Simulation summary

Crystal & Method & Remark & Total dielectric constant (electronic + ionic) \\
\hline
amorphous Al52Nb29Hf14Si5 oxide & r²SCAN & a learned potential made the glass & 12.7 \\